Computed values

We ran r2SCAN+D4 on a neutral Al vacancy (site 3 of 4) in GaAl2As2Sb [P1] (48-atom cell, from the pure elements) (remark: doubtful) and found that its E_f is 3.48 eV.
We ran PET-OMat-S (machine-learned potential) on a neutral arsenic self-interstitial in Sc4As3S [Cmmm] (32-atom supercell, elemental reference states) and found that its E_f is 3.57 eV.
We ran r2SCAN on a neutral tin self-interstitial in Sn4Au3Sr2Ge [P-4m2] (30-atom supercell, elemental reference states) (remark: doubtful) and found that its E_f is 2.55 eV.
When a neutral Bi vacancy (next to 3 Au and 3 Cu) in AuCu3Sn2Bi2 [P3m1] (32-atom cell, from the pure elements) is calculated with SOGGA (remark: doubtful: it includes the strain energy of another functional's geometry), the E_f is 1.61 eV.
When a neutral Cd interstitial in Cs2CaCd2Te4 [C2/m] (36-atom cell, from the pure elements) is calculated with r2SCAN, the E_f is 1.47 eV.
We ran HSE06 on a neutral Cl-on-Li antisite in LiCl2 [P-1] (24-atom cell, Li-rich) (remark: doubtful: it includes the strain energy of another functional's geometry) and found that its E_f is 6.86 eV.
When a neutral Ga vacancy (4-fold site) in Ga2Al4N3As3 [P3m1] (36-atom cell, from the pure elements) is calculated with LDA (remark: doubtful: it includes the strain energy of another functional's geometry), the E_f is 0.39 eV.
When neutral antisite indium on the gold sublattice in InAuO2 [R-3m] (28-atom supercell, elemental reference states) is calculated with MACE-MPA-0 (machine-learned potential), the E_f is -1.18 eV.
When neutral antisite antimony on the aluminum sublattice (site 2 of 3) in Al5GaSb6 [R3] (48-atom supercell, elemental reference states) is calculated with r2SCAN, the E_f is 1.97 eV.
When a neutral missing yttrium atom in ScYK2Te4 [P2/m] (32-atom supercell, elemental reference states) is calculated with PBEsol (remark: doubtful), the E_f is 6.33 eV.
When neutral antisite silicon on the tin sublattice (next to 1 Ge, 2 Si and 1 Sn) in ordered Si0.5Ge0.125Sn0.375 [Pmm2] (32-atom supercell, elemental reference states) is calculated with HSE06 (remark: doubtful: it includes the strain energy of another functional's geometry), the E_f is -0.10 eV.
When a neutral Te vacancy (2-fold site) in As2Te5 [C2/m] (35-atom cell, As-rich) is calculated with vdW-DF (remark: doubtful: it includes the strain energy of another functional's geometry), the E_f is 0.48 eV.
When a neutral Te vacancy in Sr4SbTe3 [Pm-3m] (32-atom cell, from the pure elements) is calculated with r2SCAN, the E_f is 1.97 eV.
We ran PET-OMat-S (machine-learned potential) on a neutral missing palladium atom (12-fold site) in Sn2Pd6Te [P-62m] (27-atom supercell, elemental reference states) and found that its E_f is 0.66 eV.
We ran r2SCAN+SOC on a neutral missing barium atom (8-fold site) in ordered Ba1.5Ca0.5Mg [P4/mmm] (24-atom supercell, elemental reference states) (remark: doubtful: it includes the strain energy of another functional's geometry) and found that its E_f is 1.64 eV.
We ran r2SCAN on neutral antisite chromium on the tungsten sublattice in CrWB [Pnma] (24-atom supercell, elemental reference states) and found that its E_f is 0.66 eV.
When a neutral interstitial boron atom in Zn2AgBa [R-3m] (32-atom supercell, elemental reference states) is calculated with MACE-MPA-0 (machine-learned potential), the E_f is 2.04 eV.
When a neutral interstitial hydrogen atom in BiAgSr2 [Fm-3m] (32-atom supercell, elemental reference states) is calculated with PBEsol, the E_f is 0.35 eV.
We ran PBEsol on a neutral Bi-on-In antisite in MgInBi [F-43m] (24-atom cell, from the pure elements) (remark: doubtful) and found that its E_f is 0.46 eV.
We ran HSE06 on a neutral missing yttrium atom (4-fold site) in IrRuY4 [C2/c] (24-atom supercell, elemental reference states) (remark: doubtful: it includes the strain energy of another functional's geometry) and found that its E_f is 2.27 eV.
When a neutral missing gallium atom (8-fold site) in Ga3Co4Mn [Pmmm] (32-atom supercell, elemental reference states) is calculated with PBEsol, the E_f is 2.37 eV.
When a neutral missing platinum atom in Ag4Au3Pt [P-1] (32-atom supercell, elemental reference states) is calculated with GAM (remark: doubtful: it includes the strain energy of another functional's geometry), the E_f is 1.01 eV.
We ran LDA on neutral antisite zinc on the scandium sublattice in AlB2-type Zn2Sc (36-atom host supercell, Sc-rich regime) and found that its E_f is 2.08 eV.
We ran LDA on neutral antisite arsenic on the indium sublattice (next to 1 As and 3 P) in ordered InP0.5As0.5 [Pca21] (32-atom supercell, elemental reference states) (remark: doubtful: it includes the strain energy of another functional's geometry) and found that its E_f is 1.13 eV.